DFT results

Calculations on the gas-phase reaction Ti(iBu)Cl3 → TiCl3 + iBu with PBE0-D3(BJ) yield a bond dissociation enthalpy at 298 K of 202.2 kJ/mol and a ΔrS(298 K, 1 bar) of 190 J/(mol K).

With ωB97M(2)//PBE0-D3(BJ), we obtain for the gas-phase reaction AsMe2(NEt2) → AsMe2 + NEt2 (remark: not checked against measurements) a bond dissociation enthalpy at 298 K of 242.9 kJ/mol.

Calculations on the gas-phase reaction IrCp(C2H4)(CO) → IrCp(C2H4) + CO with ωB97M-V//PBE0-D3(BJ) (remark: not checked against measurements) yield a bond dissociation enthalpy at 298 K of 239.3 kJ/mol, a G(products) − G(reactants) at 298 K and 1 bar of 192 kJ/mol, a G(products) − G(reactants) at 500 K and 1 bar of 159 kJ/mol and a G(products) − G(reactants) at 700 K and 1 bar of 127 kJ/mol.

Calculations on the gas-phase reaction WF5Br → WF5 + Br with CCSD(T)//PBE0-D3(BJ) yield a bond dissociation enthalpy at 298 K of 247.6 kJ/mol.

Calculations on the gas-phase reaction Ni(dmae)2 → Ni(dmae) + dmae (dmae: 2-dimethylaminoethoxo) with r2SCAN-D4//PBE0-D3(BJ) (remark: not checked against measurements; a ground state's spin is unsure) yield a bond dissociation enthalpy at 298 K of 428.8 kJ/mol.

With ωB97M-V//PBE0-D3(BJ), we obtain for the gas-phase reaction Si(OMe)3(iPr-amd) → Si(OMe)3 + iPr-amd (iPr-amd: N,N'-diisopropylacetamidinato) (remark: not checked against measurements) a bond dissociation enthalpy at 298 K of 436.8 kJ/mol, a G(products) − G(reactants) at 298 K and 1 bar of 367 kJ/mol, a G(products) − G(reactants) at 500 K and 1 bar of 320 kJ/mol and a G(products) − G(reactants) at 700 K and 1 bar of 274 kJ/mol.

Calculations on the gas-phase reaction Nb(SiH3)F4 → NbF4 + SiH3 with PBE0-D3(BJ) (remark: not checked against measurements) yield a bond dissociation enthalpy at 298 K of 170.3 kJ/mol and a ΔrS(298 K, 1 bar) of 144 J/(mol K).

Calculations on the gas-phase reaction FeCpH(CO)2 → FeCpH(CO) + CO with ωB97M(2)//PBE0-D3(BJ) (remark: this method missed its lab check; far from the other functionals) yield a bond dissociation enthalpy at 298 K of 322.2 kJ/mol.

With PBE0-D3(BJ), we obtain for the gas-phase reaction In(OMe) → In + OMe (remark: not checked against measurements; spin-orbit coupling is treated only roughly) a bond dissociation enthalpy at 298 K of 313.4 kJ/mol and a ΔrS(298 K, 1 bar) of 101 J/(mol K).

With ωB97M(2)//PBE0-D3(BJ), we obtain for the gas-phase reaction TeCl(NEtMe) → TeCl + NEtMe (remark: not checked against measurements; spin-orbit coupling is treated only roughly) a bond dissociation enthalpy at 298 K of 202.9 kJ/mol.

With ωB97M-V//PBE0-D3(BJ), we obtain for the gas-phase reaction TaCl5(NCMe) → TaCl5 + MeCN (NCMe: acetonitrile) (remark: not checked against measurements) a bond dissociation enthalpy at 298 K of 78.1 kJ/mol, a G(products) − G(reactants) at 298 K and 1 bar of 33 kJ/mol, a G(products) − G(reactants) at 500 K and 1 bar of 0.0 kJ/mol and a G(products) − G(reactants) at 700 K and 1 bar of -31 kJ/mol.

With PBE0-D3(BJ), we obtain for the gas-phase reaction NiCl2(NHMe2) → NiCl2 + HNMe2 (remark: this method missed its lab check) a bond dissociation enthalpy at 298 K of 137.3 kJ/mol and a ΔrS(298 K, 1 bar) of 141 J/(mol K).

With ωB97M(2)//PBE0-D3(BJ), we obtain for the gas-phase reaction Y(dmamp)3 → Y(dmamp)2 + dmamp (dmamp: 1-dimethylamino-2-methyl-2-propoxo) (remark: not checked against measurements; the functionals disagree widely) a bond dissociation enthalpy at 298 K of 537.5 kJ/mol.

Calculations on the gas-phase reaction SiCl3(NHtBu) → SiCl3 + NHtBu with ωB97M-V//PBE0-D3(BJ) (remark: not checked against measurements) yield a bond dissociation enthalpy at 298 K of 443.1 kJ/mol, a G(products) − G(reactants) at 298 K and 1 bar of 385 kJ/mol, a G(products) − G(reactants) at 500 K and 1 bar of 344 kJ/mol and a G(products) − G(reactants) at 700 K and 1 bar of 303 kJ/mol.

With PBE0-D3(BJ), we obtain for the gas-phase reaction Si(OH)4 → Si(OH)3 + OH (remark: not checked against measurements) a bond dissociation enthalpy at 298 K of 549.4 kJ/mol and a ΔrS(298 K, 1 bar) of 172 J/(mol K).

With ωB97M-V//PBE0-D3(BJ), we obtain for the gas-phase reaction Hf(MeCp)(NMe2)3 → Hf(MeCp)(NMe2)2 + NMe2 (remark: not checked against measurements) a bond dissociation enthalpy at 298 K of 376.1 kJ/mol, a G(products) − G(reactants) at 298 K and 1 bar of 316 kJ/mol, a G(products) − G(reactants) at 500 K and 1 bar of 276 kJ/mol and a G(products) − G(reactants) at 700 K and 1 bar of 236 kJ/mol.

With ωB97M-V//PBE0-D3(BJ), we obtain for the gas-phase reaction Fe(PF3)4 → Fe(PF3)3 + PF3 (remark: this method missed its lab check) a bond dissociation enthalpy at 298 K of 132.0 kJ/mol, a G(products) − G(reactants) at 298 K and 1 bar of 79 kJ/mol, a G(products) − G(reactants) at 500 K and 1 bar of 41 kJ/mol and a G(products) − G(reactants) at 700 K and 1 bar of 3 kJ/mol.

Calculations on the gas-phase reaction SnH2(OH2) → SnH2 + H2O with PBE0-D3(BJ) (remark: not checked against measurements) yield a bond dissociation enthalpy at 298 K of 50.7 kJ/mol and a ΔrS(298 K, 1 bar) of 115 J/(mol K).

With CCSD(T)//PBE0-D3(BJ), we obtain for the gas-phase reaction NbF4(OtBu) → NbF4 + OtBu (remark: not checked against measurements) a bond dissociation enthalpy at 298 K of 409.3 kJ/mol.

Calculations on the gas-phase reaction RuCpCl(CO)2 → RuCp(CO)2 + Cl with ωB97M-V//PBE0-D3(BJ) in PySCF (remark: not checked against measurements) yield a bond dissociation enthalpy at 298 K of 329.6 kJ/mol.

With ωB97M(2)//PBE0-D3(BJ), we obtain for the gas-phase reaction BCl(NMe2)2 → B(NMe2)2 + Cl (remark: not checked against measurements) a bond dissociation enthalpy at 298 K of 511.2 kJ/mol.

Calculations on the gas-phase reaction Mn(iPr-fmd)2 → Mn(iPr-fmd) + iPr-fmd (iPr-fmd: N,N'-diisopropylformamidinato) with ωB97M(2)//PBE0-D3(BJ) (remark: not checked against measurements) yield a bond dissociation enthalpy at 298 K of 393.9 kJ/mol.

With r2SCAN-D4//PBE0-D3(BJ), we obtain for the gas-phase reaction NbF5(CO) → NbF5 + CO (remark: not checked against measurements) a bond dissociation enthalpy at 298 K of 32.6 kJ/mol.

With ωB97M-V//PBE0-D3(BJ), we obtain for the gas-phase reaction In(nPr)3 → In(nPr)2 + nPr (remark: not checked against measurements) a bond dissociation enthalpy at 298 K of 252.9 kJ/mol, a G(products) − G(reactants) at 298 K and 1 bar of 191 kJ/mol, a G(products) − G(reactants) at 500 K and 1 bar of 146 kJ/mol and a G(products) − G(reactants) at 700 K and 1 bar of 102 kJ/mol.